Simulation summary

polar orthorhombic O2Zr, chlorine at an interstitial site
functional: DFT (r2SCAN)
remark: the guest may have taken a host atom's site
QTAIM charge of the Cl atom with the defect in the +1 charge state: -0.68 e
QTAIM charge of the Cl atom with the defect in the -1 charge state: -0.69 e
QTAIM charge of the Cl atom with the defect in the -2 charge state: -0.71 e